Computed values

When the nearest metal to an H on metal at an O vacancy holding two H (charge 0) in amorphous InGaZnO4 is calculated with LAK ΔSCF on r²SCAN geometries (remark: not checked against measurements; a learned potential made the glass; some sites aren't minima in HSE06; some sites include a lasting rearrangement of the glass), the Zn 2p core-level shift (CLS) averaged over 14 Zn sites and referenced to the mean Zn binding energy in the defect-free film is 0.14 eV, the Zn 2p BE shift vs. the defect-free film's Zn mean (lowest of 14 Zn sites) is -0.43 eV, the XPS binding-energy shift of Zn 2p from the zinc average in the defect-free film (highest value among 14 sites where the probed atom is Zn) is 0.68 eV, the Zn 2p ΔBE spread (1σ over the 14 selected sites that are Zn) is 0.31 eV, the Zn 2p core-level shift (CLS) from the mean Zn 2p binding energy of the defect-free film, averaged over the 8 sites with 3 O and 1 H nearest neighbours is 0.20 eV and the Zn 2p core-level shift (CLS) from the mean Zn 2p binding energy of the defect-free film, averaged over the 3 sites with 4 O and 1 H nearest neighbours is -0.30 eV.